Calculations on K2TcOF4 [P4/mmm] with HSE yield a computed band gap of 3.31 eV.